First-principles data

| Formula | Space group | Theory | Result |
|---|---|---|---|
| Mg2SiS4 | P-3m1, no. 164 | TPSSh | calculated band gap 3.2 eV |
| SnC | P63/mmc | QSGW | calculated smallest direct gap 0.522 eV |